At the PBEsol molecular dynamics level, one impact of a neutral 50 eV Ar atom on initially bare Cu(111), after adding 9.1 Cl per nm² (incident along the normal, aimed at a point 0.1 Å from the highest Cu atom, on a line that passes 1.83 Å from Cl 1.6 Å above the top and 1.97 Å from Cl 1.6 Å above the top, slab at 0 K) (remark: not checked against measurements; one trajectory, not a mean) shows a number of the slab's bonds left broken (between the atoms that remain, after relaxing) of 38 and a number of new bonds in the slab (between the atoms that remain, after relaxing) of 32. At the r2SCAN molecular dynamics level, one impact of a neutral 25 eV Ar atom on pristine Si(100) in the p(2×2) asymmetric-dimer structure (incident at 30° from the normal, on a line that passes 0.69 Å from Si at the top and 1.27 Å from Si 1.4 Å below the top, slab at 0 K) (remark: not checked against measurements; not converged with the k-mesh; one trajectory, not a mean) shows a number of the slab's bonds left broken (between the atoms that remain, after relaxing) of 4 and a number of new bonds in the slab (between the atoms that remain, after relaxing) of 6.